PBEsol gives the band of the symmetric Ge-H stretch of GeH3 bonded to Ge (one mode per cell) at the reacting site before the step GeH3* → GeH* + H2(g) (at the two atoms of one dimer (Ge-GeH3 and Ge-H)) on Si(001)-(2×1) slab with the remaining surface sites passivated by hydrogen (cell area 2.4 nm²) an average interatomic distance in the bonds that stretch of 1.536 Å.
rev-vdW-DF2 gives the band of the O-H stretch of weakly hydrogen-bonded OH bonded to Si (one mode per cell) at the reacting site before the step O-HfCl3* + H2S → O-HfCl2(SH)* + HCl (earlier: HfCl4 binds at O-H and loses Cl as HCl) on (101) surface of α-cristobalite SiO2 with 4.9 Q³ silanols/nm² (cell area 1.6 nm²) an average interatomic distance in the bonds that stretch of 0.981 Å.